Calculated properties

At the r2SCAN+rVV10 level, MoCl5 adsorbed on a full inhibitor layer of FC6H4NH2 (bound by FC6H4NH2 → C6H5NF* + ½ H2; 2.6 per nm²), less one molecule per cell, on bare molybdenum(110) (1.54 nm² supercell) (remark: not checked against measurements; its electronic state is in doubt) shows a ΔE_ads for the molecularly adsorbed state (negative = stable) of -5.32 eV. At the ωB97M-V//r2SCAN+rVV10 level, bis(ethylcyclopentadienyl)ruthenium adsorbed on amorphous HfO2 with 6.7 F per nm² (1.19 nm² cell) (remark: not checked against measurements; crowded by its periodic images; one patch of a glass that a learned potential made; the slab has a lower form) shows a ΔE_ads for the molecularly adsorbed state (negative = stable) of -1.53 eV. According to optB88-vdW//r2SCAN+rVV10, tricarbonyl(trimethylenemethane)ruthenium adsorbed on a full inhibitor layer of (dimethylamino)trimethylsilane (bound by SiMe3(NMe2) + H* → SiC3H9* + C2H7N; 2.5 per nm²), less one molecule per cell, on α-cristobalite SiO2(101) with 4.9 single silanols per nm² (1.63 nm² cell) (remark: not checked against measurements) has a ΔE_ads for the molecularly adsorbed state (negative = stable) of -0.95 eV. At the rev-vdW-DF2//r2SCAN+rVV10 level, tricarbonyl(trimethylenemethane)ruthenium adsorbed on a full inhibitor layer of pinacolborane (bound by HBpin + H* → BC6H12O2* + H2; 1.7 per nm²) on amorphous Si3N4 surface with 4.3 NH2 nm⁻² and 4.3 NH nm⁻² (1.16 nm² supercell) (remark: not checked against measurements; one patch of a glass that a learned potential made; the slab has a lower form) shows a ΔE_ads for the molecularly adsorbed state (negative = stable) of -0.47 eV. At the rev-vdW-DF2//r2SCAN+rVV10 level, (dimethylamino)trimethylsilane adsorbed on θ-TaN(0001), with a full layer of NH in the places of the next N (0.89 nm² supercell) (remark: not checked against measurements; a structure isn't fully relaxed; its electronic state is in doubt) shows a ΔE_ads for the molecularly adsorbed state (negative = stable) of -0.58 eV. At the rev-vdW-DF2//r2SCAN+rVV10 level, bis(acetylacetonato)dioxomolybdenum adsorbed on a full inhibitor layer of aniline (bound by aniline → C6H6N* + ½ H2; 2.7 per nm²) on bare tungsten(110) (1.48 nm² supercell) (remark: not checked against measurements) shows a ΔE_ads for the molecularly adsorbed state (negative = stable) of -2.28 eV. At the r2SCAN+rVV10 level, MoO2Cl2 adsorbed on a full inhibitor layer of butylphosphonic acid (bound by BuPO3H2 → PC4H10O3* + ½ H2; 5.4 per nm²), less one molecule per cell, on bare cobalt(0001) (1.47 nm² supercell) (remark: not checked against measurements; it binds more strongly between the inhibitors) shows a ΔE_ads for the molecularly adsorbed state (negative = stable) of -0.65 eV. According to ωB97M-V//r2SCAN+rVV10, H2 adsorbed on hydroxylated monoclinic ZrO2(-111), with 4.5 bridging OH per nm², carrying the product of O-H* + Mo(MeCp)(CO)2(NO) → O-Mo(CO)2(NO)* + MeCpH (1.33 nm² supercell) (remark: not checked against measurements; the reference surface relaxed to a lower form) has a ΔE_ads for the molecularly adsorbed state (negative = stable) of -0.08 eV. At the rev-vdW-DF2//r2SCAN+rVV10 level, bis(ethylcyclopentadienyl)ruthenium adsorbed on a full inhibitor layer of aniline (bound by aniline → C6H6N* + H*; 2.7 per nm²), less one molecule per cell, on bare NiSi(010) slab cut from the Pnma cell with b as its shortest edge (1.13 nm² supercell) (remark: not checked against measurements; crowded by its periodic images; the slab has a lower form) shows a ΔE_ads for the molecularly adsorbed state (negative = stable) of -1.16 eV. According to rev-vdW-DF2//r2SCAN+rVV10, HfCl4 adsorbed on a full inhibitor layer of butanethiol (bound by BuSH → C4H9S* + ½ H2; 5.9 per nm²) on bare copper(100) (1.01 nm² supercell) (remark: not checked against measurements) has a ΔE_ads for the molecularly adsorbed state (negative = stable) of -0.29 eV. At the r2SCAN+rVV10 level, bis(1-dimethylamino-2-propoxo)copper adsorbed on a full inhibitor layer of aniline (bound by aniline → C6H6N* + ½ H2; 4.5 per nm²) on clean TiN(100) surface (1.78 nm² supercell) (remark: not checked against measurements; its electronic state is in doubt) shows a ΔE_ads for the molecularly adsorbed state (negative = stable) of -0.76 eV. According to r2SCAN+rVV10, H2 adsorbed on a full inhibitor layer of diethyl sulfide (bound by Et2S → C2H5S* + C2H5*; 2.5 per nm²) on bare ruthenium(0001) (1.57 nm² supercell) (remark: this method missed its lab check on layers' densities and losses; a bond of the adsorbed molecule is much longer than in the gas; the reference surface relaxed to a lower form) has a ΔE_ads for the molecularly adsorbed state (negative = stable) of -0.57 eV. According to rev-vdW-DF2//r2SCAN+rVV10, HfCl4 adsorbed on a full inhibitor layer of aniline (bound by aniline + OH* → C6H6N* + H2O; 4.9 per nm²) on hydroxylated wz-ZnO(0001) slab with a bridging OH surface density of 5.6 nm⁻² (1.44 nm² supercell) (remark: not checked against measurements; the polar slab has an unscreened field) has a ΔE_ads for the molecularly adsorbed state (negative = stable) of -0.36 eV. At the RPBE//r2SCAN+rVV10 level, H2O adsorbed on a full inhibitor layer of acetic acid (bound by AcOH → C2H3O2* + ½ H2; 7.2 per nm²) on bare platinum(111) (1.67 nm² supercell) (remark: r2SCAN+rVV10 missed its lab check on layers' densities and losses; includes a rearrangement of the surface) shows a ΔE_ads for the molecularly adsorbed state (negative = stable) of 0.30 eV. At the HSE06-D3(BJ)//r2SCAN+rVV10 level, MoCl5 adsorbed on a full inhibitor layer of butyltrihydroxysilane (bound by Si(nBu)(OH)3 + OH* → SiC4H11O3* + H2O; 3.6 per nm²) on amorphous Al2O3 with 7.2 OH/nm² (1.11 nm² supercell) (remark: not checked against measurements; one patch of a glass that a learned potential made; the slab has a lower form) shows a ΔE_ads for the molecularly adsorbed state (negative = stable) of -0.59 eV. According to optB88-vdW//r2SCAN+rVV10, HfCl4 adsorbed on a full inhibitor layer of (dimethylamino)trimethylsilane (bound by SiMe3(NMe2) + H* → SiC3H9* + C2H7N; 3.3 per nm²), less one molecule per cell, on Si0.5Ge0.5(100) carrying OH on the Si and H on the Ge of each dimer, alternately on either side of the row (1.22 nm² supercell) (remark: not checked against measurements; one random arrangement of the alloy) has a ΔE_ads for the molecularly adsorbed state (negative = stable) of -1.14 eV.